DFT results

| formula | space group | functional | bulk modulus [GPa] |
|---|---|---|---|
| β-Mg2P2O7 | C2/m | PBEsol | 126 |
| Mo4Pt3Cu | Cmm2 | PBEsol | 286 |